Calculated properties

- tetragonal W₂B (I4/mcm), uniaxial strain ε = -1.5% along [001]: DFT (r2SCAN) unit-cell parameter a 5.586 Å, unit-cell parameter c 4.689 Å, D_calc 17.18 g cm⁻³, ⟨dNN⟩ 2.370 Å, min. B–1NN distance 2.345 Å, maximum first-shell B–neighbour separation r_max 2.383 Å [lab value: unstrained W2B (tetragonal, I4/mcm): a = 5.564 Å, density 17.09 g/cm³ (theoretical density)]